Simulation summary

| crystal | symmetry | case | theory | remark | result |
|---|---|---|---|---|---|
| Zr6CuP2 | P-62m | - | DFT-HSE06 | without LO-TO splitting | top zone-centre optical mode 302 cm^-1 |
| Y2Cr2C3 (yttrium chromium carbide) | C2/m, monoclinic | -1% biaxial strain in the (001) plane | DFT-HSE06 | - | average volume per atom 13.0 Å³ per atom |
| intermetallic Au3Cu7 | C2/m, monoclinic | -1.2% uniaxial strain along [100] | DFT-r2SCAN | - | calculated band gap 0.00 eV |
| α-Sr2VO4 | I4/mmm, tetragonal | - | DFT (LDA) | - | DOS within ~0.2 eV of EF 0.339 states/eV per atom; spin polarisation of the electronic states near the Fermi level 79.58 %; largest local spin magnetic moment μ_spin 0.677 μ_B |
| Y2Co3RuGe4 | P-4m2 | - | DFT-r2SCAN | - | spin polarisation of the electronic states near the Fermi level 11.84 %; Voigt–Reuss–Hill shear modulus 72.06 GPa; aggregate Young's modulus Y (VRH) 183.6 GPa; elastic tensor component C11 227.6 GPa; elastic tensor component C12 79.56 GPa; elastic tensor component C13 96.47 GPa |
| Na2MnSnO4 (sodium manganese tin oxide) | P2/m, monoclinic | spins ferromagnetic | DFT-PBEsol | - | magnetization M 0.61 μB/atom |
| Ge4Se3Te | Pm | +1.6% uniaxial strain along [010] | DFT-HSE06 | - | calculated smallest valence-to-conduction band gap at the same k-point 1.131 eV |
| SrPd2In | Pmma | +1% biaxial strain in the (001) plane | DFT-r2SCAN | - | DOS within ~0.2 eV of EF 0.381 states/eV per atom; strain energy per atom 1.682 meV/atom; mean biaxial stress (tension positive) 1.206 GPa |
| CS2 (carbon bisulfide) | P4_2/mnm, tetragonal | at 4 GPa | r2SCAN+D3(BJ) | - | elastic tensor component C11 30.06 GPa; elastic tensor component C12 29.87 GPa; elastic tensor component C13 21.48 GPa; elastic tensor component C33 40.32 GPa; elastic tensor component C44 11.07 GPa |
| intermetallic Sc3Ni2Cu | P-3m1, trigonal | - | DFT-PBEsol | without LO-TO splitting | top zone-centre optical mode 261 cm^-1 |
| ordered Al0.5Ga0.5N | P3m1, trigonal | - | PET-OMat-S+D3(BJ) (machine-learned potential) | - | elastic tensor component C44 100.1 GPa; Hill-averaged Poisson ratio 0.243; calculated Vickers hardness (empirical relation) 17.75 GPa; polycrystalline longitudinal sound velocity 8.564 km s⁻¹; polycrystalline shear wave velocity 4.987 km s⁻¹; Debye temperature ΘD from the average sound velocity 741.6 K |
| intermetallic Ti5Co4Pt | P4/mmm, tetragonal | - | PBEsol+DMFT | - | largest long-lived d-shell local moment in the paramagnetic state 0.369 μ_B; instantaneous d-shell moment (maximum over sites) 1.635 μ_B; ratio of the quasiparticle effective mass to the band mass 1.469 |